EAM (force field) predicts that tetragonal AuCoCuNi2 in P4mm (1 + 1 superlattice) has a volume per atom of 12.5 Å³/atom.
DFT (r2SCAN) predicts that Cu4InSb in F-43m has a length of lattice vector a of 7.171 angstrom, a crystal density of 8.840 g/cm³, an average nearest-neighbor distance of 2.678 angstrom and a mean interatomic distance between copper and its 6 nearest neighbouring atoms of 2.535 angstrom.
DFT (r2SCAN) predicts that hexagonal potassium metaaluminate in P63/mmc has an orientationally averaged effective hole mass (harmonic average) of 2.164 mₑ.
DFT (r2SCAN) gives trigonal BiCs2S4Sb in P3m1 (3 + 3 superlattice) a volume per atom of 30.1 Å³/atom.
MACE-MPA-0+D3(BJ) (machine-learned potential) gives orthorhombic BaOSrTe in Pma2 (2 + 2 superlattice) a heat of formation of -2.30 eV per atom.
DFT-PBEsol predicts that tetragonal Au2CuPdPt2Ti2 in P-4m2 (2 + 2 superlattice) has a theoretical band gap of 0.00 eV.
DFT (r2SCAN) predicts that SrCaNi2Sn2Ge4 in Amm2 (1 + 1 superlattice) has a volume per atom of 20.5 Å³/atom.
MACE-MPA-0 (machine-learned potential) predicts that triclinic GaNb2O8Sc in P-1 (2 + 2 superlattice) has a heat of formation of -2.80 eV per atom.
BLYP gives tetragonal Ca2GeLuN in P4/mmm a DOS within ~0.4 eV of EF of 0.091 states/eV per atom.
AK13 gives Rb2AgAuC4 in Pmmm (1 + 1 superlattice) an electron effective mass of 0.51 mₑ.
DFT (LDA) predicts that monoclinic CaCuScSe3 in P21/m (remark: doubtful: it includes the strain energy of another functional's geometry) has a heat of formation of -1.46 eV per atom.
DFT (r2SCAN) gives Ba2LiCuAs2 in C2/m (1 + 1 superlattice) a crystal density of 4.504 g/cm³, an average nearest-neighbor distance of 2.641 angstrom, a length of lattice vector a of 15.17 angstrom, a b-axis length of 4.906 angstrom, a c-axis lattice parameter of 4.906 angstrom and an angle between the a and c axes of the conventional cell of 91.39 degrees.
HSE12 predicts that tetragonal Co3Pt in P4/mmm has a magnetic moment of 1.66 μB per atom.
DFT-PBEsol predicts that tetragonal GaNbW in I4mm has a volume per atom of 16.0 Å³/atom.
GW (G0W0 from r2SCAN) predicts that orthorhombic O2PbSn in Pbcm (2 + 2 superlattice) has a theoretical band gap of 2.03 eV.
sX-LDA gives tetragonal K2Na2PoTe in P4/nmm (2 + 2 superlattice) a theoretical band gap of 1.63 eV.